crystal; symmetry; system; theory; remark; surface energy γ [J/m^2]
RbLiZnO2; I-4m2; (100)-oriented surface, slab thickness = 7.0 Å; r²SCAN+D3(BJ); -; 0.96
TiTaIr2; P4/mmm; (110)-oriented surface, slab thickness = 4.1 Å; PET-OMat-S (machine-learned potential); -; 2.42
Zr2AuAg; P4mm; (110)-oriented surface, slab thickness = 9.8 Å; optB88-vdW; doubtful: it includes the strain energy of another functional's geometry; 1.61
Li2MgZnN2; R3m; (11-20)-oriented surface, slab thickness = 5.2 Å; PET-OMat-S (machine-learned potential); -; 1.18
MnAu3; I4/mmm; (100)-oriented surface, slab thickness = 4.0 Å; LDA; doubtful: it includes the strain energy of another functional's geometry; 1.89
Sc2SiSe; R-3m; (10-10)-oriented surface, slab thickness = 10.9 Å; r2SCAN; -; 1.69
WCo2Ni; I4/mmm; (100)-oriented surface, slab thickness = 3.6 Å; EAM (force field); -; 2.23
NbIr8; I4/mmm; (110)-oriented surface, slab thickness = 17.4 Å; HISS; doubtful: it includes the strain energy of another functional's geometry; 3.40